Simulation summary

Within hybrid DFT (HSE06), neutral C_i in tetragonal Mg-In-Bi compound Mg12In3Bi [P4/mmm, No. 123] (cell size N_atoms = 32) (remark: doubtful) is found to have an electronic density of states near the Fermi level (within about 0.4 eV) of 0.338 states/eV per atom.
The (110) surface of NiAlGe [F-43m] (3.9 Å film) was studied in DFT-PBEsol, where its surface energy per unit area equals 1.5 J/m2.
a monoclinic Fe-Ir compound Fe3Ir8(100) slab [C2/m, No. 12] (4.1 Å thick layer) was studied in HISS, where its total magnetic moment per atom equals 1.3 μB/atom.
orthorhombic Ga3N2P [Imm2, No. 44] was studied in hybrid DFT (HSE06), where its calculated minimum vertical band gap equals 1.085 eV.
tetragonal Mn-Fe-Pd-Ni compound Mn2FePdNi2 [P4mm, No. 99] was studied in r2SCAN+rVV10, where its electronic density of states near the Fermi level (within about 0.2 eV) equals 0.459 states/eV per atom, its degree of spin polarisation around EF equals -41.42 % and its maximum local spin moment equals 3.967 μ_B.
tetragonal Ti-Rh-Pd compound Ti5Rh4Pd [P4/mmm, No. 123] was studied in hybrid DFT (HSE06), where its calculated bandgap energy equals 0.0 eV.
Within GFN1-xTB (tight binding), triclinic Sn3Ge6Si14P [P1, No. 1] (dopants on mutually distant sites) is found to have an energy change ΔE on forming the pair from isolated defects of 1.152 eV.
a rhombohedral Fe-Co-Ni compound FeCo2Ni(11-20) slab [R3m, No. 160] (3.7 Å thick layer) was studied in DFT-PBEsol, where its electronic density of states near the Fermi level (within about 0.2 eV) equals 1.301 states/eV per atom, its degree of spin polarisation around EF equals -74.37 % and its maximum local spin moment equals 2.915 μ_B.